Calculated properties

Calculations on orthorhombic BeSiN2(010) with a cubic LaSe(100) overlayer with r2SCAN+rVV10 with HSE06 band edges (remark: this method failed a lab check: a barrier's change between two metals on one substrate) yield an n-type barrier height of 3.23 eV and a p-type barrier height of 3.27 eV.

With r2SCAN+rVV10 with HSE06 band edges, we obtain for monoclinic Ca3V2O8(11-2) with a body-centered cubic W(110) overlayer (remark: this method failed a lab check: a barrier's change between two metals on one substrate) an n-type barrier height of 0.796 eV and a p-type barrier height of 4.21 eV.